Computed values

transition-state theory on RPBE with r2SCAN+rVV10's prefactor run on single Ru atom adsorbed on a pseudomorphic Pd bilayer on Mo(110) (remark: not checked against measurements; the adatom is metastable, as it's lower once it enters or rearranges the surface; the adatom is partly embedded, or the surface buckles under it; probably depends on the cell's size; the added element's arrangement is assumed; the prefactor is assumed, and may be tenfold off) finished: site-exchange rate per path with a top-layer atom, 25 °C = 5.5 s⁻¹, site-exchange rate per path with a top-layer atom, 100 °C = 1300 s⁻¹, site-exchange rate per path with a top-layer atom, 250 °C = 650000 s⁻¹, site-exchange rate per path with a top-layer atom, 400 °C = 2e+07 s⁻¹
transition-state theory on RPBE with r2SCAN+rVV10's prefactor run on single tungsten adatom on Cu(100) whose surface layer is a quarter Sn (remark: not checked against measurements; the adatom is metastable, as it's lower once it enters or rearranges the surface; the added element's arrangement is assumed; the prefactor is assumed, and may be tenfold off; only a scale, as the barrier is under 3 kT) finished: site-exchange rate per path with a top-layer atom, 25 °C = 1.3e+12 s⁻¹, site-exchange rate per path with a top-layer atom, 100 °C = 1.4e+12 s⁻¹, site-exchange rate per path with a top-layer atom, 250 °C = 1.4e+12 s⁻¹, site-exchange rate per path with a top-layer atom, 400 °C = 1.5e+12 s⁻¹